First-principles data

According to Boltzmann equation in PET-MAD, on a structure that the potential relaxed and DFT didn't, LiIrMo3O8 in P6_3mc (temperature: 300) has a ratio of coherences' conductivity κ_C to total lattice thermal conductivity at 300 K (Boltzmann equation, machine-learned force field) of 1.40 %, a Γ_4ph/Γ_total of heat-carrying modes (300 K, BTE, ML potential) of 2.5 %, a MFP below which phonons contribute 50% of κ_lat at 300 K (ML potential, BTE) of 99.9 nm, a BTE-calculated a-axis lattice thermal conductivity κ_L at T = 300 K using a machine learning potential (MLP) of 20.24 W m⁻¹ K⁻¹, a phononic thermal conductivity κ_ph parallel to the crystallographic b axis at 300 K from the BTE with a machine learning potential (MLP) of 20.24 W m⁻¹ K⁻¹ and a κ_ph ∥ c (300 K, BTE, ML potential) of 14.38 W m⁻¹ K⁻¹. According to r²SCAN+rVV10, the (01-12) PtHg2 surface in P-3m1 has a surface energy of 0.49 J m⁻².